{"compound": "tetragonal intermetallic NbMoRu₂", "space_group": "P4/mmm, No. 123", "system": "manganese substituting for niobium, substitution level 1/8", "method": "PET-OMat-S (machine-learned potential)", "substitutional energy [eV]": -0.18}
{"compound": "rhombohedral SrCdF₄ (strontium cadmium fluoride)", "space_group": "R3̄m, No. 166", "system": "scandium substituting for strontium, substitution level 1/4", "method": "MACE-MPA-0 (machine-learned potential)", "substitutional energy [eV]": -0.11}
{"compound": "K3NbO8", "space_group": "I-42m", "system": "N substituting for O (3-fold site), 1 in 16", "method": "r²SCAN", "substitutional energy [eV]": 2.67}
{"compound": "rhombohedral HgCdSeTe", "space_group": "R3m, No. 160", "system": "indium substituting for cadmium, substitution level 1/7", "method": "PET-OMAD-S (machine-learned potential)", "substitutional energy [eV]": -0.01}
{"compound": "LiNbO3-type lithium metatantalate", "system": "niobium substituting for tantalum, substitution level 1/8", "method": "PBE", "substitutional energy [eV]": 0.58}
{"compound": "C54 titanium disilicide", "system": "tantalum substituting for titanium, substitution level 1/12", "method": "PBE", "substitutional energy [eV]": 0.17}
{"compound": "ZnGa2Se4", "space_group": "I-4", "system": "Sb substituting for Zn, under +3% of biaxial strain in the (001) plane, 1 in 5", "method": "LDA", "remark": "doubtful: it includes the strain energy of another functional's geometry", "substitutional energy [eV]": 2.42}
{"compound": "Ag3SbSe3", "space_group": "R3c", "system": "Cd substituting for Sb, 1 in 4", "method": "revPBE", "remark": "doubtful: it includes the strain energy of another functional's geometry", "substitutional energy [eV]": 0.09}
{"compound": "Sn2Ge3Si3", "space_group": "P1", "system": "Ga substituting for Si (site 4 of 6), 1 in 12", "method": "PBEsol", "substitutional energy [eV]": -0.09}
{"compound": "AlB2-type niobium diboride", "system": "hafnium substituting for niobium, doped at 1 in 8, biaxially strained by +1.2% in the (0001) plane", "method": "TPSS", "remark": "doubtful: it includes the strain energy of another functional's geometry", "substitutional energy [eV]": -1.11}
{"compound": "rhombohedral magnesium aluminium oxide", "space_group": "R3m, No. 160", "system": "nitrogen substituting for oxygen (site 2 of 4), substitution level 1/16", "method": "SevenNet-l3i5 (machine-learned potential)", "substitutional energy [eV]": 6.10}
{"compound": "orthorhombic Sn₂WMoS₈ (tin tungsten molybdenum sulfide)", "space_group": "Pmm2, No. 25", "system": "gallium substituting for tin (site 1 of 2), substitution level 1/4", "method": "optB88-vdW", "remark": "doubtful: it includes the strain energy of another functional's geometry", "substitutional energy [eV]": -0.31}
{"compound": "trigonal ZrHf₂CN₂", "space_group": "P3m1, No. 156", "system": "titanium substituting for hafnium (next to 3 C and 3 N), substitution level 1/8", "method": "MACE-MPA-0 (machine-learned potential)", "substitutional energy [eV]": 0.45}
{"compound": "h-scandium(III) nitride", "system": "carbon substituting for nitrogen, substitution level 1/16", "method": "r2SCAN+D3(BJ)", "substitutional energy [eV]": 4.56}
{"compound": "rhombohedral ordered Si₀.₅Ge₀.₂₅Sn₀.₂₅", "space_group": "R3m, No. 160", "system": "phosphorus substituting for silicon (next to 1 Ge and 3 Sn), substitution level 1/14", "method": "PET-OMat-S (machine-learned potential)", "substitutional energy [eV]": -0.25}
{"compound": "tetragonal Pt₅InP (platinum indium phosphide)", "space_group": "P4/mmm, No. 123", "system": "silver substituting for indium, substitution level 1/4", "method": "PET-OMat-S (machine-learned potential)", "substitutional energy [eV]": 1.56}
{"compound": "trigonal Mg₂CdZn₃O₆ (magnesium cadmium zinc oxide)", "space_group": "P3m1, No. 156", "system": "nitrogen substituting for oxygen (site 3 of 6), substitution level 1/18", "method": "PBE", "substitutional energy [eV]": 5.65}
{"compound": "orthorhombic ruthenium diboride", "space_group": "Pmmn, No. 59", "system": "carbon substituting for boron, substitution level 1/16", "method": "PBEsol", "substitutional energy [eV]": 1.98}
{"compound": "cubic zirconium oxide sulfide", "system": "chlorine substituting for oxygen, substitution level 1/8", "method": "PBE", "remark": "doubtful: it includes the strain energy of another functional's geometry", "substitutional energy [eV]": 4.74}
{"compound": "Al6PAs5", "space_group": "Pm", "system": "Mg substituting for Al (site 5 of 6), 1 in 12", "method": "r²SCAN", "substitutional energy [eV]": 1.03}
{"compound": "trigonal HfZr₂N₃ (hafnium zirconium nitride)", "space_group": "P3̄m1, No. 164", "system": "oxygen substituting for nitrogen (site 4 of 4), substitution level 1/18", "method": "PBE", "substitutional energy [eV]": -1.79}
{"compound": "LiBeAs", "space_group": "P4/nmm", "system": "Ge substituting for As, 1 in 8", "method": "PBE+D3(BJ)", "remark": "doubtful: it includes the strain energy of another functional's geometry", "substitutional energy [eV]": 1.25}
{"compound": "4H(b)-tantalum(IV) selenide", "system": "bismuth substituting for selenium (site 1 of 2), substitution level 1/24", "method": "PET-MAD-S 1.6 (machine-learned potential)", "remark": "doubtful: it includes the strain energy of another functional's geometry", "substitutional energy [eV]": 2.08}
{"compound": "hexagonal ordered Sn₁.₅Si₁.₅N₄", "space_group": "P6̄, No. 174", "system": "gallium substituting for silicon, substitution level 1/6", "method": "r²SCAN", "substitutional energy [eV]": 3.17}
{"compound": "orthorhombic MnNbO₄ (manganese niobium oxide)", "space_group": "Cmmm, No. 65", "system": "ruthenium substituting for niobium, substitution level 1/6", "method": "PBEsol", "substitutional energy [eV]": 4.78}
{"compound": "CdS", "space_group": "R3m", "system": "Cu substituting for Cd, under -0.75% of biaxial strain in the (111) plane, 1 in 16", "method": "PBE+D3(BJ)", "remark": "doubtful: it includes the strain energy of another functional's geometry", "substitutional energy [eV]": 1.58}
{"compound": "monoclinic ZnCd₄S₃Se₂", "space_group": "Cm, No. 8", "system": "phosphorus substituting for sulfur (site 1 of 3), substitution level 1/9", "method": "PBEsol", "substitutional energy [eV]": 2.26}
{"compound": "orthorhombic intermetallic IrCuAl₂", "space_group": "Cmme, No. 67", "system": "cadmium substituting for aluminum (12-fold site), +1.2% biaxial strain in the (010) plane (indexed on the ordered cell), 1 in 16", "method": "PBE", "remark": "doubtful: it includes the strain energy of another functional's geometry", "substitutional energy [eV]": 1.80}
{"compound": "rhombohedral LiScS₂ (lithium scandium sulfide)", "space_group": "R3̄m, No. 166", "system": "phosphorus substituting for sulfur, substitution level 1/26", "method": "PBEsol", "substitutional energy [eV]": 3.18}
{"compound": "orthorhombic FeCoB (iron cobalt boride)", "space_group": "Fmmm, No. 69", "system": "manganese substituting for iron, substitution level 1/12", "method": "PBEsol", "substitutional energy [eV]": -0.07}
{"compound": "triclinic Cd₃SSeTe", "space_group": "P1, No. 1", "system": "arsenic substituting for tellurium (site 1 of 2), substitution level 1/4", "method": "PBEsol+D3", "remark": "doubtful: it includes the strain energy of another functional's geometry", "substitutional energy [eV]": 0.95}
{"compound": "trigonal Al₄TeSeS₂", "space_group": "P3m1, No. 156", "system": "germanium substituting for aluminum (site 3 of 4), substitution level 1/16", "method": "PBE+D3(BJ)", "substitutional energy [eV]": 0.93}